Task: estimate the HSE06+D3 result for a sheet of monoclinic Mg2BrI3 (Pm) (2 monolayers) (remark: doubtful).
Answer: electron band mass 0.40 m_e